crystal & symmetry & case & functional & S at carrier concentration 1e+18 cm⁻³ and T = 300 K [μV K⁻¹] & S at carrier concentration 1e+19 cm⁻³ and T = 300 K [μV K⁻¹] & S at carrier concentration 1e+20 cm⁻³ and T = 300 K [μV K⁻¹] & S at carrier concentration 1e+21 cm⁻³ and T = 300 K [μV K⁻¹] \\
\hline
CuPtRhS4 & Imma & electrons & HSE06+SOC & -527 & -331 & -153 & -46 \\